Calculated properties

PBE run on FeSi-type OsSi, ε_biax = -2% in the (111) plane finished: strain energy Es = 16.47 meV per atom, average in-plane stress (tensile positive) = -9.835 GPa
r2SCAN run on rocksalt CaTe, +2% [001] uniaxial strain, lateral dimensions fixed finished: strain energy Es = 3.276 meV per atom, uniaxial stress (tension positive) = 1.600 GPa